Crystal & Symmetry & Method & Result \\
\hline
Al2Se3 & Imm2 & r²SCAN+rVV10 & average on-site force constant of Al 175 N/m; average on-site force constant of Se 138 N/m \\
Ca₂VO₄ & I-42d & r²SCAN+U & average on-site force constant of Ca 140 N/m; average on-site force constant of V 515 N/m; average on-site force constant of O 191 N/m \\
2H-NbSe₂ & P6₃/mmc & r²SCAN+rVV10 & average on-site force constant of Nb 242 N/m; average on-site force constant of Se 146 N/m \\
alpha-GeS & - & r²SCAN+rVV10 & average on-site force constant of Ge 103 N/m; average on-site force constant of S 111 N/m \\
RbPd₂F₅ & Imma & DFT-r2SCAN & average on-site force constant of Rb 27 N/m; average on-site force constant of Pd 306 N/m; average on-site force constant of F 114 N/m \\
UCl₃·6H₂O & P2/c & r²SCAN+rVV10 & average on-site force constant of U 224 N/m; average on-site force constant of O 558 N/m; average on-site force constant of H 261 N/m; average on-site force constant of Cl 49 N/m \\
Ba₂YVO₆ & Fm-3m & DFT-r2SCAN & average on-site force constant of Ba 95 N/m; average on-site force constant of Y 246 N/m; average on-site force constant of V 314 N/m; average on-site force constant of O 152 N/m \\
Dy₂Fe₂Si₂C & C2/m & DFT-r2SCAN & average on-site force constant of Dy 139 N/m; average on-site force constant of Fe 251 N/m; average on-site force constant of Si 161 N/m; average on-site force constant of C 247 N/m \\
Mg14CoVO16 & P4/mmm & r²SCAN+U & average on-site force constant of Mg 187 N/m; average on-site force constant of Co 200 N/m; average on-site force constant of V 295 N/m; average on-site force constant of O 197 N/m \\
Zn₃CoAl₈O₁₆ & P-4m2 & r²SCAN+U & average on-site force constant of Zn 203 N/m; average on-site force constant of Co 233 N/m; average on-site force constant of Al 333 N/m; average on-site force constant of O 281 N/m \\
double perovskite Sr₂HoNbO₆ & - & DFT-r2SCAN & average on-site force constant of Sr 106 N/m; average on-site force constant of Ho 265 N/m; average on-site force constant of Nb 436 N/m; average on-site force constant of O 170 N/m \\
AuGeAs & C2 & DFT-r2SCAN & average on-site force constant of Au 163 N/m; average on-site force constant of Ge 177 N/m; average on-site force constant of As 184 N/m \\
MgZn₂O₃ & Cc & DFT-r2SCAN & average on-site force constant of Mg 219 N/m; average on-site force constant of Zn 176 N/m; average on-site force constant of O 209 N/m \\
LaAuSb & P6₃/mmc & r²SCAN+rVV10 & average on-site force constant of La 103 N/m; average on-site force constant of Au 72 N/m; average on-site force constant of Sb 107 N/m \\
GdPdP & P6₃/mmc & DFT-r2SCAN & average on-site force constant of Gd 92 N/m; average on-site force constant of Pd 117 N/m; average on-site force constant of P 132 N/m \\
V₅Al₂C₃ & R-3m & DFT-r2SCAN & average on-site force constant of V 286 N/m; average on-site force constant of Al 125 N/m; average on-site force constant of C 303 N/m \\
CuVO(SeO₃)₂ & P2₁/c & r²SCAN+rVV10 & average on-site force constant of Cu 191 N/m; average on-site force constant of V 476 N/m; average on-site force constant of Se 513 N/m; average on-site force constant of O 241 N/m \\
CdZnS₂ & P-4m2 & DFT-r2SCAN & average on-site force constant of Cd 103 N/m; average on-site force constant of Zn 99 N/m; average on-site force constant of S 139 N/m \\
MnSeO4 & Pnma & r²SCAN+U & average on-site force constant of Mn 128 N/m; average on-site force constant of Se 930 N/m; average on-site force constant of O 257 N/m \\
ZrSe2 & P63mc & r²SCAN+rVV10 & average on-site force constant of Zr 142 N/m; average on-site force constant of Se 112 N/m \\
Pr₂Ti₂O₅S₂ & I4/mmm & DFT-r2SCAN & average on-site force constant of Pr 202 N/m; average on-site force constant of Ti 318 N/m; average on-site force constant of O 173 N/m; average on-site force constant of S 127 N/m \\
PtSe₂ & R-3m & r²SCAN+rVV10 & average on-site force constant of Pt 295 N/m; average on-site force constant of Se 157 N/m \\
BaSeO₄ & I4₁/a & DFT-r2SCAN & average on-site force constant of Ba 89 N/m; average on-site force constant of Se 951 N/m; average on-site force constant of O 253 N/m \\
EuIr2P2 & P3221 & DFT-r2SCAN & average on-site force constant of Eu 90 N/m; average on-site force constant of Ir 254 N/m; average on-site force constant of P 254 N/m \\
NaNbSeS & P6₃mc & DFT-r2SCAN & average on-site force constant of Na 45 N/m; average on-site force constant of Nb 281 N/m; average on-site force constant of Se 166 N/m; average on-site force constant of S 162 N/m \\
Ti₂In₂N & R-3m & DFT-r2SCAN & average on-site force constant of Ti 191 N/m; average on-site force constant of In 94 N/m; average on-site force constant of N 215 N/m \\
SrScRuO6 & P312 & DFT-r2SCAN & average on-site force constant of Sr 83 N/m; average on-site force constant of Sc 199 N/m; average on-site force constant of Ru 589 N/m; average on-site force constant of O 181 N/m \\
Mg14CdZnO16 & P4/mmm & DFT-r2SCAN & average on-site force constant of Mg 178 N/m; average on-site force constant of Cd 263 N/m; average on-site force constant of Zn 151 N/m; average on-site force constant of O 187 N/m \\
PbAs₂O₄ & P2₁/c & DFT-r2SCAN & average on-site force constant of Pb 122 N/m; average on-site force constant of As 392 N/m; average on-site force constant of O 209 N/m \\
ThPo₂Br₂ & C2/m & r²SCAN+rVV10 & average on-site force constant of Th 144 N/m; average on-site force constant of Po 74 N/m; average on-site force constant of Br 60 N/m \\
CaCu4P2 & P42/mnm & DFT-r2SCAN & average on-site force constant of Ca 109 N/m; average on-site force constant of Cu 79 N/m; average on-site force constant of P 146 N/m \\
Ba2V(BO3)2 & C2/m & r²SCAN+U & average on-site force constant of Ba 117 N/m; average on-site force constant of V 201 N/m; average on-site force constant of B 589 N/m; average on-site force constant of O 284 N/m \\